Task: estimate the G₀W₀@r²SCAN result for cubic AcH3 in Fm-3m.
Answer: theoretical band gap by G0W0 1.82 eV

Task: estimate the DFT-HSE06 result for cubic Al5Bi3O12 in Ia-3d.
Answer: theoretical least direct gap 4.62 eV, theoretical band gap with spin-orbit coupling 3.82 eV and density 6.89 g/cm³

Task: estimate the DFT-r2SCAN result for the (20-1) surface plane of monoclinic ZnNi3Y4 in Pm (NM calculation).
Answer: surface energy 1.23 J/m2

Q: What does r²SCAN+rVV10 give for the (20-23) surface plane of hexagonal K7Cs6 in P63/mmc?
A: The surface energy is 0.12 J/m2.

Task: estimate the DFT-r2SCAN result for monoclinic NbScO4 in C2/c.
Answer: electronic permittivity by r2SCAN 5.16

Task: estimate the r²SCAN+rVV10 result for cubic Y6CaTe8 in Fm-3m.
Answer: volume 30.7 Å³/atom

Q: What does DFT-r2SCAN give for hexagonal Ti4ZnN3 in P63/mcm?
A: The energy of formation is -1.55 eV/atom.

Task: estimate the DFT-HSE06 result for tetragonal Sm3Si6N11 in P4bm (remark: 4f levels left out).
Answer: theoretical least direct gap 4.20 eV and theoretical band gap with spin-orbit coupling 4.19 eV

Q: What does DFT-PBEsol give for YSn2 in Cmcm?
A: The bulk modulus is 66 GPa.

Q: What does DFT-r2SCAN give for the (111) surface plane of triclinic SnCa4N4 in P-1?
A: The ionization energy is 3.55 eV.

Q: What does DFT-HSE06 give for tetragonal HgNa2O2 in I4/mmm?
A: The theoretical least direct gap is 2.99 eV.

Task: estimate the r²SCAN+rVV10 result for the (10-11) surface plane of rhombohedral SnAs3 in R-3m.
Answer: work function 4.36 eV